Calculations on K2NaLiS2 [Ibam] with r²SCAN yield a principal component of the electric field gradient at the sulfur site of 1.06 ×10²¹ V/m², a (Vxx − Vyy)/Vzz at the S site of 0.37, an absolute value of eQV_zz/h at the sulfur nucleus of 1.78 MHz and a highest pure quadrupole resonance frequency of sulfur of 0.911 MHz.
Calculations on monoclinic RbMgZnCl5 [C2/c] with r2SCAN+rVV10 yield a principal component of the electric field gradient at the rubidium site of 4.22 ×10²¹ V/m², a (Vxx − Vyy)/Vzz at the Rb site of 0.17, an absolute value of eQV_zz/h at the rubidium nucleus of 13.6 MHz, a highest pure quadrupole resonance frequency of rubidium of 6.85 MHz, a principal component of the electric field gradient at the magnesium site of -1.65 ×10²¹ V/m² and a (Vxx − Vyy)/Vzz at the Mg site of 0.62.
Calculations on rhombohedral ordered Ba0.5Ca0.5S [R-3m] with r2SCAN+rVV10 yield a principal component of the electric field gradient at the barium site of -5.48 ×10²¹ V/m², a (Vxx − Vyy)/Vzz at the Ba site of 0.00, an absolute value of eQV_zz/h at the barium nucleus of 31.3 MHz, a highest pure quadrupole resonance frequency of barium of 15.6 MHz, a principal component of the electric field gradient at the calcium site of 0.74 ×10²¹ V/m² and a (Vxx − Vyy)/Vzz at the Ca site of 0.00.
With r2SCAN+rVV10, we obtain for C7H7Cl5Ru [P-1] a principal component of the electric field gradient at the ruthenium site of 8.62 ×10²¹ V/m², a (Vxx − Vyy)/Vzz at the Ru site of 0.98, an absolute value of eQV_zz/h at the ruthenium nucleus of 95.9 MHz and a highest pure quadrupole resonance frequency of ruthenium of 25.5 MHz.